## pristine molybdenum (110) substrate, surface Mo atom (bonded to 10 Mo, and to W of the adsorbate; level with the adsorbate-free surface's top heavy atom) beside intact adsorbed W(NtBu)2(NMe2)2, 0.65 nm⁻² coverage
PBEsol ΔSCF on r2SCAN+rVV10 geometries results
remark: its lab check passed, but had no case like this; partly dissociated, with a bond stretched by over 18%; at best metastable, as a reacted form is lower
EB(Mo 3d5/2) (EF = 0, calibrated to one experimental line): 227.63 eV
Mo 3d5/2 binding energy shift relative to the substrate peak: -0.26 eV